When silicon replacing bismuth in AuBiOS (Cmme) (1 of 8 replaced) is calculated with r2SCAN meta-GGA, the length of lattice vector a is 5.651 Å, the b-axis lattice constant is 5.693 Å, the cell length c is 9.114 Å, the mean distance between the dopant and its 4 nearest neighbours is 1.717 Å and the atomic volume change ΔΩ/Ω_0 is -0.627 %.
When LaCo2Zn5 (Immm) is calculated with BEEF-vdW, the near-Fermi-level density of states (DOS, window half-width ≈ 0.4 eV) is 0.652 states/eV per atom.
When a neutral fluorine-site vacancy in AcCN2F (P21/m) (supercell of 40 atoms) is calculated with r2SCAN+rVV10, the net spin magnetic moment per cell is 1 μB and the maximum site-projected spin moment is 0.052 μB.
We ran r2SCAN meta-GGA on chlorine replacing iodine (site 1 of 2) in a sheet of ZrI2 (1 of 24 replaced) and found that its EA is 3.8 eV.